At the r2SCAN+rVV10 level, the band of the symmetric Ge-H stretch of GeH3 bonded to Si (2 modes per cell) at the reacting site after the step Ge2H6(g) → GeH3* + GeH3* (at the two atoms of one dimer (bare Si and bare Si)) on Si(001)-2×1 with adsorbed H on all spectator sites (2.4 nm² per periodic cell) (remark: the product may have lower forms) shows a harmonic freq. (intensity-weighted avg.) of 2120 1/cm, a ν$_{anh}$ (Morse estimate) of 2042 1/cm and a harmonic frequency of the deuterated isotopologue (D replacing H) of 1502 1/cm.

At the r2SCAN+rVV10 level, the band of the C-C stretch of CH bonded to two C and Hf (2 modes per cell) at the reacting site after the step O-H* + HfCp(NMe2)3 → O-Hf(C5H5)(NMe2)2* + HNMe2 on α-cristobalite SiO2(101) with 4.9 single silanols per nm² (1.6 nm² cell) (remark: such values missed their lab check in r2SCAN+rVV10; the product may have lower forms) shows a harmonic freq. (intensity-weighted avg.) of 1394 1/cm and a harmonic frequency of the deuterated isotopologue (D replacing H) of 1365 1/cm.

According to r2SCAN meta-GGA, the complex formed by Ge incorporated on the Si sublattice and C incorporated on the Si sublattice in beta-trisilicon tetranitride (charge -1, C1 symmetry, local vibrational mode: the only one found about its light atoms, mostly of atoms other than the defect's C, in a phonon gap) (remark: its lab check passed, but had no case like this; the defect has a further local mode, which wasn't calculated) has an ω$_{harm}$ of 816 1/cm, a harmonic frequency with ¹³C substituted for ¹²C at the defect C atom of 815 1/cm and a ν̃_harm (¹⁴N → ¹⁵N at an N 1.43 Å from the defect C) of 808 1/cm.

According to HSE06 at r2SCAN's lattice, F on O's site next to N on O's site in HfO2 (space group Pca21) (charge +2, at a 3-fold site of O, C1 symmetry, local vibrational mode: the only one) (remark: its lab check passed, but had no case like this; may lie within the host's longitudinal optical band) has an ω$_{harm}$ of 845 1/cm.

At the PBEsol at r2SCAN's lattice level, the complex formed by the H interstitial and Sc incorporated on the Si sublattice in 4H-carborundum (space group #186) (4H polytype, charge 0, Cs symmetry, local vibrational mode: the highest of 4, mainly a stretch of C-H) shows an ω$_{harm}$ of 2950 1/cm.